Simulation summary

Q: What does r²SCAN on HSE06 geometries give for a Cr-on-Si substitution (CrSi) in zinc-blende Si<sub>0.5</sub>Ge<sub>0.5</sub> in F-43m, No. 216 (an ordered alloy, charge -1, spin 3/2, about C3v symmetry, nucleus: Cr with 4 Ge at 2.45 to 2.46 Å, part of the defect and with the most spin) (remark: transition-metal guests' couplings missed their lab check; may be spin-contaminated; the orbital term is left out, and may be large; in a test radical the isotropic part was over 25% off the all-electron value)?
A: The A<sub>iso</sub>(⁵³Cr) is -4.33 MHz and the ⁵³Cr dipolar hyperfine coupling A<sub>dip</sub> (A∥ = A<sub>iso</sub> + 2A_dip) is -3.43 MHz.